A C atom (in C5H10O2; bonded to 3 H and C; one of 3 alike) of reacted tBuCOOH (turned into C6H13O2 (with CH3 from the slab, on Si)) on a-SiO2 with 2.1 OSiMe3/nm² and 2.1 OH/nm² (adsorbed at a surface density of 0.69 × 10¹⁴ per cm²) was studied in PBEsol ΔSCF on r²SCAN+rVV10 geometries (remark: not checked against measurements; one small patch, and a learned potential made the glass; the surface is metastable, as it has a lower form; other products may be lower), where its core-level C 1s binding-energy shift (relative to C bonded to 3 H and C in gaseous tBuCOOH, a mean over 3 such atoms) equals -1.30 eV.